Computed values

1. TiZnMg$_2$ [P4/mmm, #123]: HSE03 computed band-gap energy 0.0 eV